At the r2SCAN+rVV10 level, the reaction O-H* + MoF6 → O-MoF5* + HF at a full inhibitor layer of (dimethylamino)trimethylsilane (bound by SiMe3(NMe2) + H* → SiC3H9* + C2H7N; 2.7 per nm²), less one molecule per cell, on a-Al2O3 (7.2 OH/nm²) (A = 1.11 nm² per cell) (remark: one patch of a glass that a learned potential made; the slab has a lower form) shows a reacting H-F distance at the transition state of 1.14 angstrom, a reacting Mo-O distance at the transition state of 1.91 angstrom, a reacting O-H distance at the transition state of 1.22 angstrom and a reacting Mo-F distance at the transition state of 2.18 angstrom.